Calculated properties

tetragonal HfZrOs4Si2 in P4/mmm, tetragonal was studied in r2SCAN meta-GGA, where its ρ_calc equals 15.10 g/cm^3, its ΔE vs. competing phases equals 198 meV per atom and its E_coh per atom equals 7.22 eV atom⁻¹. Sr3LaSbTe2Se in R3m was studied in r²SCAN+rVV10, where its magnetic moment per atom equals 0.00 μB/atom. Within r²SCAN+U, monoclinic NbWO5 in C2/c, monoclinic is found to have a highest magnetic moment on any atom of 0.42 Bohr magnetons, a μ0M of 0.00 T and an energy advantage of parallel spin alignment over the best alternative arrangement of -1 meV per magnetic atom. Within evGW0, ZrTe2O8 in P2 is found to have a calculated energy band gap of 5.30 eV. Within r2SCAN meta-GGA, Rb2BiNbO6 in Amm2 is found to have a formation energy from the elements of -1.94 eV atom⁻¹. The (001) surface of InNHF in P21 was studied in r²SCAN+rVV10 (remark: about 1.4 eV more on a face of like energy; a learned potential puts a cut that couldn't be used 0.27 J/m² lower), where its semi-local DFT ionization potential (IP) equals 5.36 eV and its semilocal electron affinity χ = E_vac − EC equals 3.80 eV. Within r2SCAN meta-GGA, cubic Hf26Fe in I23, cubic is found to have an atomic volume of 21.9 Å³/atom. tetragonal EuZr6WO16 in I-4m2, tetragonal was studied in HSE06 hybrid DFT, where its calculated energy band gap equals 0.10 eV. Sb9Te in P-3m1 was studied in r²SCAN+D4, where its B0 equals 37 GPa. Within r2SCAN meta-GGA, tetragonal Be2GaVN4 in I-42m, tetragonal is found to have a ρ_calc of 4.34 g/cm^3, a ΔE vs. competing phases of 45 meV per atom and an E_coh per atom of 5.25 eV atom⁻¹. Within r2SCAN meta-GGA, a (100)-oriented orthorhombic Cu2SeS surface in Pna21, orthorhombic is found to have a surface energy σ of 0.45 J m⁻². Within HSE06 hybrid DFT, rhombohedral KTiO(OH)3 in R-3c, rhombohedral is found to have a magnetic moment per atom of 0.00 μB/atom. Within r2SCAN meta-GGA, Ba2SrO2(O2) in P4/nmm is found to have a B0 of 77 GPa. tetragonal Y16CuSi11 in P-4, tetragonal was studied in r2SCAN meta-GGA (remark: the magnetic order is undecided), where its magnetic moment per atom equals 0.07 μB/atom. a (132)-oriented orthorhombic HgZnBeTe3 surface in Pmn21, orthorhombic was studied in r²SCAN+rVV10, where its surface energy σ equals 0.38 J m⁻². The (111) surface of YIr3B in Pm-3m was studied in RPA, on RPBE's structures, where its ΔE_ads of CO at the RPA level equals -1.93 eV.